According to HSE06 on r2SCAN+rVV10 geometries, non-ferroelectric orthorhombic HfO2 with Pbcn symmetry (clamped to the polar phase's (011) plane at +2% biaxial strain, in its own lowest orientation) (remark: not checked against measurements) has an energy relative to the polar o-phase (Pca2_1) film of 29.3 meV per formula unit. According to HSE06 on r2SCAN+rVV10 geometries, HfO2:Al (Pca2₁, 6.25% cation-site substitution, 1.56% of O sites vacant for charge balance) (clamped to the polar phase's (001) plane at +1% biaxial strain, in its own lowest orientation, one quasi-random Hf30Al2O63 cell) (remark: not checked against measurements) has an energy relative to the polar o-phase (Pca2_1) film of -2.5 meV per formula unit. At the r2SCAN+rVV10 level, polar orthorhombic (Pca21) ZrO2 with Sc on 6.25% of the cation sites and compensating vacancies on 1.56% of the O sites (clamped to the polar phase's (111) plane at 0% biaxial strain, in its own lowest orientation, one quasi-random Zr30Sc2O63 cell) (remark: not checked against measurements) shows an energy relative to the polar o-phase (Pca2_1) film of -0.2 meV per formula unit. At the GGA-PBEsol level, antipolar orthorhombic (Pbca) HfO2 with Ce on 6.25% of the cation sites (clamped to the polar phase's (111) plane at +1% biaxial strain, in its own lowest orientation, one quasi-random Hf30Ce2O64 cell) (remark: not checked against measurements) shows an energy relative to the polar o-phase (Pca2_1) film of -10.0 meV per formula unit. At the r2SCAN+rVV10 level, the polar Pca2₁ phase of ZrO2 with 6.25 cat.% Ti (clamped to the polar phase's (111) plane at +2% biaxial strain, in its own lowest orientation, one quasi-random Zr30Ti2O64 cell) (remark: not checked against measurements) shows an energy relative to the polar o-phase (Pca2_1) film of 0.0 meV per formula unit. According to GGA-PBEsol, the orthorhombic antipolar polymorph of Hf0.5Zr0.5O2 with Pbca symmetry (clamped to the polar phase's (111) plane at -3% biaxial strain, in its own lowest orientation, one quasi-random Hf16Zr16O64 cell) (remark: not checked against measurements) has an energy relative to the polar o-phase (Pca2_1) film of -22.5 meV per formula unit.